Calculated properties

Task: estimate the PET-OMat-S (machine-learned potential) result for Pb6S5Se [P-3m1].
Answer: softest optical mode frequency at q = 0 (negative if unstable) 24.19 cm⁻¹

Task: estimate the DFT (PBEsol) result for TiCu intermetallic [P-6m2] (at a pressure of 3 GPa).
Answer: average DOS within approximately ±0.2 eV of the Fermi level 1.029 states/eV per atom and avg. Fermi velocity v_F 3.021 10⁵ m/s

Q: What does SCAN give for yttrium aluminum nitride (YAlN2) [P4/mmm]?
A: The bulk modulus is 184 GPa.

Q: What does DFT-LDA give for HfP2S6 [Fdd2] (remark: doubtful)?
A: The average electron effective mass is 1.70 m0.

Task: estimate the r2SCAN meta-GGA result for Ga [I-43d] (ε = +1.6% along [111], all other strain components zero).
Answer: mean distance to the closest neighbouring atom 2.798 Å, shortest Ga–X distance (X in the first shell) 2.798 Å and distance from Ga to its farthest first-shell neighbor 2.820 Å

Q: What does DFT-LDA give for TaSSe [P3m1] (remark: doubtful)?
A: The average DOS within approximately ±0.4 eV of the Fermi level is 0.638 states/eV per atom.

Task: estimate the MACE-MPA-0 (machine-learned potential) result for copper zinc gallium selenide (CuZn2GaSe4) [R3m].
Answer: average volume per atom 23.7 Å^3/atom

Task: estimate the DFT (PBE) result for indium gallium aluminum phosphide (InGaAlP3) [Imm2] (+1% isotropic strain within the (001) plane).
Answer: static dielectric constant κ 12.8